Q: What does LDA give for Ba2ZrSnO6 [P4/mmm] (-2.4% biaxial strain in the (001) plane)?
A: The mean electron effective mass is 0.32 m_e.

Task: estimate the PBE result for rhombohedral PrNi3Ga9 intermetallic [No. 155].
Answer: volume 17 Å³/atom